DFT results

According to HSE06-D3(BJ)//r²SCAN+rVV10, the reaction N-H* + Ru(tmm)(CO)3 → N-Ru(CO)3(tmm·H)* (Ru(tmm)(CO)3 = tricarbonyl(trimethylenemethane)ruthenium) at a full inhibitor layer of trichloro(propyl)silane (bound by Si(nPr)Cl3 + H* → SiC3H7Cl2* + HCl; 2.6 per nm²), less one molecule per cell, on a-Si3N4 slab terminated by NH2 (4.3 nm⁻²) and NH (4.3 nm⁻²) (in-plane cell area 1.16 nm²) (remark: not checked against measurements; from a constrained structure, not a true saddle; its edge-sharing tetrahedra may be unusually reactive; one patch of a glass that a learned potential made; the slab has a lower form; the true top may be higher) has a transition-state energy (relative to the separated reactants) of 1.10 eV, an activation barrier (from the adsorbed state) of 1.64 eV and a shift of the transition-state energy by the inhibitor (inhibited less uninhibited surface, each at its best site) of 0.75 eV. According to HISS, V_N near the Al2O3/Al0.25Ga0.75N(0001) interface (depth 4.0 Å in Al0.25Ga0.75N from interface 1 (Ga-polar (0001) Al0.25Ga0.75N/Al2O3), site with 2 Al and 2 Ga neighbours) (remark: one site in one model; the same calculation in HSE06 missed its lab check) has an effective correlation energy U (charge +2) of 0.01 eV, an effective correlation energy U (charge +1) of 2.81 eV and an effective correlation energy U (charge 0) of 0.26 eV. At the PBE0-D3(BJ)//ωB97X-D3(BJ) level, F⁻ formation from gaseous SnHF by electron-induced ion-pair dissociation, leaving SnH⁺ (remark: not checked against measurements) shows a thermochemical threshold energy at 0 K of 8.94 eV. According to PBE0-D3(BJ), the gas-phase reaction AlMe2(OtBu) → AlMe2(OH) + Me2C=CH2 (remark: not checked against measurements) has an activation enthalpy at 298 K (one step) of 247.6 kJ/mol and an activation entropy at 298 K and 1 bar (one step) of 9 J/(mol K). According to r²SCAN+rVV10, Mg-doped tetragonal (P42/nmc) Hf0.5Zr0.5O2 with Mg on 3.12% of cation sites and compensating vacancies on 1.56% of O sites (in-plane cell vectors of the polar phase's (001) plane scaled by -1% biaxial strain, own orientation of lowest energy, one special quasi-random Zr16Hf15MgO63 cell) has a density of 8.158 g/cm³ and an effective polar phonon frequency of 194 cm-1. According to ωB97M-V without VV10//ωB97X-D3(BJ), gaseous SiMeF (name: fluoro(methyl)silicon) has a dipole moment of 1.55 D. At the transition-state theory on r²SCAN+rVV10 level, the reaction [C4H9S]* + Hf(NMe2)4 → NMe2* + [C4H9S]Hf(NMe2)3 (Hf(NMe2)4 = tetrakis(dimethylamido)hafnium) at a full inhibitor layer of butanethiol (bound by BuSH → C4H9S* + H*; 5.1 per nm²) on bare TiSi2 (C54) (001) (cell footprint 1.57 nm², gas pressure set to 10 Pa) (remark: not checked against measurements; from a constrained structure, not a true saddle; the final products' energy is unknown; the slab has a lower form; with estimated vibrations) shows a log10 of the net rate per site in s⁻¹, ignoring competing reactions (150 °C) of -53.4, a log10 of the net rate per site in s⁻¹, ignoring competing reactions (250 °C) of -44.6 and a log10 of the net rate per site in s⁻¹, ignoring competing reactions (350 °C) of -38.6. According to r²SCAN+rVV10, one Ga atom on a substrate-free GaS single layer with an isolated S vacancy in the uppermost S plane (at its adsorption site for approach from above, sheet supercell of 63 atoms) has a highest filled level relative to the vacuum (on the atom's side) of -5.25 eV and a lowest empty level relative to the vacuum (on the atom's side) of -4.46 eV. According to r2SCAN, β-Ga2O3 (C2/m) with Nb on 4.17% of the Ga sites (1.6×10²¹ cm⁻³) (periodic array of neutral dopants, site beside 6 O, at the undoped r2SCAN lattice, site symmetry m, no spin-orbit coupling) (remark: not checked against measurements; one dopant per cell can't show mixed charge states; dopant states pin the Fermi level, so the carrier count is an estimate) has a number of free electrons per dopant of 0.35. At the ωB97M-V//ωB97X-D3(BJ) level, the gas-phase ion-pair formation e⁻ + n-C3F7OCH3 → CH3OCF2CFCF3⁺ (rearranged) + F⁻ + e⁻ (parent molecule: heptafluoropropyl methyl ether) (remark: not checked against measurements) shows a thermochemical threshold energy at 0 K of 9.21 eV. According to ωB97M-V/C-PCM//B3LYP-D4, the aqueous oxidation of the Ge-Ge bond of GeH(GeH3)(OH)-GeH3 (a cluster model of germanium) by HO2⁻ (3 further explicit waters, etchant at 1 mol/L, one-step oxidation) (remark: this method missed its lab check) has a Gibbs energy of the reactant complex relative to the separated reactants (25 °C) of 6.3 kJ/mol, a Gibbs energy of the transition state relative to the separated reactants (2 Ge-O bonds form, Ge-Ge breaks, O-O breaks and H transfer, 25 °C) of 67.4 kJ/mol and a Gibbs energy of the product complex relative to the separated reactants (25 °C) of -350.6 kJ/mol. According to RPBE//r²SCAN+rVV10, the reaction Zr(acac)3* + Hacac(g) → Zr(acac)4* + H* (on O) at a top Zr atom (originally bonded to 6 O) on clean monoclinic ZrO2(-111) surface (1.33 nm² slab cell) (remark: not checked against measurements; a state may be metastable; crowded by its periodic images) has a reaction energy of the ligand's uptake of 0.64 eV. According to ωB97M-V//ωB97X-D3(BJ), the gas-phase EI fragmentation Zn(SH) + e⁻ → [SH]⁺ + Zn + 2e⁻ (remark: not checked against measurements) has a thermochemical threshold energy at 0 K of 11.60 eV. According to r2SCAN, interstitial H in amorphous In-Ga-Zn-O with an In:Ga:Zn atomic ratio of 3:1:1 (independent structural model 3 with 168 atoms) (remark: a learned potential made the glass; the activation energy is too high, to judge by measurements; corrected for the glass's own relaxation) has a long-range migration barrier from the deepest site (charge +1) of 1.25 eV. At the optB88-vdW//rev-vdW-DF2 level, the reaction Ir(cyclo[C(CHCH3)CHCHCHCH])* → Ir* + cyclo[C(CHCH3)CHCHCHCH]* on Si-terminated IrSi(011) (axes b < a < c) (remark: the same calculation in rev-vdW-DF2 missed its lab check; the saddle is mainly another motion than the bond's breaking) shows an activation barrier from the adsorbed reactant of 1.61 eV. According to DD-RSH-CAM, Ni on Be's site in wurtzite BeO in P63mc (remark: the carriers may be the host's own; a charge may not be stable; this method missed its lab check) has a highest stable charge of 2 e. At the scalar-relativistic r²SCAN level, the isolated neutral N–Ge diatomic system (putative electronic ground state) shows a highest occupied orbital energy (0.9 Å apart) of -3.48 eV, a highest occupied orbital energy (1 Å apart) of -4.97 eV, a highest occupied orbital energy (1.1 Å apart) of -6.08 eV, a highest occupied orbital energy (1.2 Å apart) of -6.80 eV, a highest occupied orbital energy (1.3 Å apart) of -7.28 eV and a highest occupied orbital energy (1.4 Å apart) of -7.60 eV. According to r2SCAN, H_O (one H on an O site) in amorphous In-Ga-Zn oxide with In:Ga:Zn = 1:2:1 (+1 charge state, H–Ga bond length 1.55 Å, shortest H···O distance 2.74 Å) (remark: a learned potential made the glass; this method's wavenumbers just missed their lab check) has a highest harmonic wavenumber of H of 1922 cm-1 and a Bader charge of H of -0.38 e. At the ωB97X-D3(BJ) level, the gas-phase abstraction reaction of In(CH3)3 with OH to give In(CH2)(CH3)2 and H2O shows an activation entropy at 298 K and 1 bar (from separated reactants, doublet path) of -144.9 J/(mol K) and a zero-point contribution to the activation enthalpy (from separated reactants, doublet path) of -2.3 kJ/mol. According to ωB97M-V//ωB97X-D3(BJ), the gas-phase dissociative electron attachment e⁻ + FeI(CO) → Fe(CO)⁻ + I (remark: not checked against measurements; spin-contaminated) has a thermochemical threshold energy at 0 K of 2.76 eV. At the ωB97M-V/SMD//B3LYP-D4 with no outer waters level, the aqueous equilibrium [Ge(C6H4O2)(OH)2(H2O)] + C6H6O2 ⇌ [Ge(C6H4O2)2(H2O)2] + H2O (ligand, in any protonation state: catecholate) (remark: not checked against measurements, and ωB97M-V/SMD's mean absolute error on binding constants is 8.1 log units) shows a log10 of the equilibrium constant at 25 °C of -1.2 and a standard Gibbs energy of reaction at 25 °C of 6.8 kJ/mol. At the scalar-relativistic r²SCAN level, the isolated neutral Na–W diatomic system (lowest state found, E_int/V_nn, with V_nn the nuclear repulsion energy) (remark: not checked against measurements; lacks spin-orbit coupling, which matters here) shows a screening function (2.6 Å apart) of -0.000143. At the r2SCAN level, InAs (F-43m) with Ge replacing 3.12% of the In atoms (5.6×10²⁰ cm⁻³) (neutral dopants in a periodic supercell, lattice constants fixed at the undoped r2SCAN+rVV10 values, without SOC) (remark: not checked against measurements) shows a shift on doping of the lowest level into which the conduction band edge splits of -0.167 eV, a spectral weight of the lowest level into which the conduction band edge splits of 90 %, a shift on doping of the second-lowest level into which the conduction band edge splits of 0.762 eV and a spectral weight of the second-lowest level into which the conduction band edge splits of 8 %. According to r²SCAN on r²SCAN+rVV10 geometries, the reaction Si-C + NH3 → Si-NH2 + H-C of one molecule with one Si-C bond in amorphous SiOCN (hydrogen content 11 at.%, cell composition Si40O40N18C10H14) (for one 1.88 Å bond taken as typical, with C (coordinated to 2 H and 2 Si, at 106°, 106° and 129° to the bond) displaced from the attacked Si (coordinated to 2 O, 1 N and 1 C)) (remark: barely checked against measurements; the glass is a bond-switching model; probably about 0.2 eV too low, to judge by coupled cluster on molecules) has a transition-state energy (relative to the free gas and the empty glass) of 2.38 eV and an activation barrier (from the molecule's lowest state beside the bond) of 2.16 eV.